Within RPBE, Si-site As at the coincidence heterointerface of CoSi2(111) (Si termination) with TaN(0001) (WC prototype, Ta termination) (one solute atom per 0.86 nm², matched at 7:12 surface cells, rotated by 10.9°, TaN strained by -2.2% and -2.2%) (remark: the same calculation in r2SCAN missed its lab check; an idealized interface, with no sites tried inside the TaN; the conductor would break within itself first) is found to have a Rice-Wang change in work of separation per solute atom, solute on the TaN fracture surface (negative if embrittling) of -1.48 eV.
Zn at the Σ11 (332) symmetric tilt grain boundary about [1-10] in bcc Mo (one solute atom per 0.93 nm²) was studied in RPBE (remark: only its sign in r2SCAN was checked against measurements), where its ΔW_sep per solute atom (Rice-Wang), solute at the most stable site of either fracture surface, negative for embrittlement equals -0.93 eV.
Mg at the fcc Cu Σ13 (510)[001] symmetric tilt boundary (one solute atom per 0.98 nm²) was studied in r2SCAN (remark: only its sign was checked against measurements), where its ΔW_sep per solute atom (Rice-Wang), solute at the most stable site of either fracture surface, negative for embrittlement equals 0.11 eV and its ΔW_sep per unit area with the solute on its preferred fracture surface, at the most stable site equals 0.02 J m-2.
Within RPBE, P at the coincidence boundary between Mo (110) and TiN (001) (one solute atom per 0.84 nm², matched at 12:10 surface cells, rotated by 26.2°, TiN strained by -1.9% and -4.1%) (remark: the same calculation in r2SCAN missed its lab check; an idealized interface, with no sites tried inside the TiN; the fracture surfaces are metastable) is found to have a ΔW_sep per solute atom (Rice-Wang), solute on the Mo fracture surface, negative for embrittlement of -0.65 eV.
Within RPBE, W at the Mo(110)/bcc Ta(110) coincidence interface (one solute atom per 0.63 nm², matched at 9:8 surface cells, rotated by 19.5°, Ta strained by 1.1% and 1.1%) (remark: the same calculation in r2SCAN missed its lab check; an idealized interface, with no sites tried inside the Ta; an atom of the conductor has entered the other material) is found to have a ΔW_sep per solute atom (Rice-Wang), solute on the Ta fracture surface, negative for embrittlement of 1.71 eV.
Within r2SCAN, Mn segregated at the Σ5 (310)[001] symmetric tilt grain boundary in fcc Rh (one solute atom per 0.91 nm²) (remark: only its sign was checked against measurements) is found to have a ΔW_sep per solute atom (Rice-Wang), solute at the most stable site of either fracture surface, negative for embrittlement of -0.42 eV and a ΔW_sep per unit area with the solute on its preferred fracture surface, at the most stable site of -0.07 J m-2.
W substituting for Al at the Σ3 (112)[1-10] symmetric tilt grain boundary in RuAl with the CsCl structure (one solute atom per 0.87 nm²) was studied in RPBE (remark: not checked against measurements), where its Rice-Wang change in cleavage work per impurity atom (negative when embrittling), impurity left in place on cleavage equals 1.06 eV.
Ag substituting for Al at the Σ3 (112)[1-10] symmetric tilt grain boundary in NiAl with the CsCl structure (one solute atom per 0.80 nm²) was studied in PBEsol (remark: not checked against measurements), where its ΔW_sep per solute atom (Rice-Wang), solute at the most stable site of either fracture surface, negative for embrittlement equals -0.33 eV.
Within r2SCAN, S at the coincidence interface of Cu(111) with Si-terminated 3C-SiC(111) (one solute atom per 0.72 nm², matched at 13:9 surface cells, rotated by 13.9°, SiC strained by -1.4% and -1.4%) (remark: this method missed its lab check; an idealized interface, with no sites tried inside the SiC; the conductor would break within itself first) is found to have a ΔW_sep per solute atom (Rice-Wang), solute on the Cu fracture surface, negative for embrittlement of -0.84 eV and a change in work of separation per unit area (solute on the Cu fracture surface) of -0.19 J m-2.
Within r2SCAN, interfacial C in the Ir(111)/Ti-TiN(111) coincidence interface (Ti-terminated TiN) (one solute atom per 1.02 nm², matched at 16:13 surface cells, rotated by 13.9°, TiN strained by 0.8% and 0.8%) (remark: this method missed its lab check; an idealized interface, with no sites tried inside the TiN; the conductor would break within itself first) is found to have a Rice-Wang change in work of separation per solute atom, solute on the TiN fracture surface (negative if embrittling) of -0.43 eV and a solute-induced change in the work of separation per unit area, with the solute left on the TiN fracture surface of -0.07 J m-2.
Mo at the coincidence interface of Ru(0001) with β-Si3N4(0001) (one solute atom per 1.58 nm², matched at 25:3 surface cells, rotated by 30°, Si3N4 strained by 2.6% and 2.6%) was studied in PBEsol (remark: the same calculation in r2SCAN missed its lab check; an idealized interface, with no sites tried inside the Si3N4; includes a transfer of charge that parted faces wouldn't have), where its Rice-Wang change in work of separation per solute atom, solute on the Si3N4 fracture surface (negative if embrittling) equals 2.51 eV.
Within RPBE+D4, Mg at the coincidence interface of Cu(111) with two sheets of graphene (one solute atom per 0.66 nm², matched at 12:13 surface cells, rotated by 16.1°, graphene strained by -1.5% and -1.5%) (remark: the same calculation in r2SCAN missed its lab check; an idealized interface, with no sites tried inside the graphene) is found to have a ΔW_sep per solute atom (Rice-Wang), solute on the Cu fracture surface, negative for embrittlement of -0.17 eV.